First-principles data

Sc₂VN₃ (P3̄m1), (101̄0) facet, 13.3 Å film; r2SCAN+D3(BJ); specific surface energy 3.04 J/m2
CoAgAl₂ (P4/mmm), (110) facet, 6.1 Å film; PET-OMat-S (machine-learned potential); specific surface energy 1.35 J/m2
ordered CdS₀.₅Se₀.₅ (P3m1), (112̄0) facet, 4.2 Å film; LAK (remark: doubtful: it includes the strain energy of another functional's geometry); specific surface energy 0.36 J/m2
CaCo₂P₂ (I4/mmm), (100) facet, 5.7 Å film; LDA (remark: doubtful: it includes the strain energy of another functional's geometry); specific surface energy 1.71 J/m2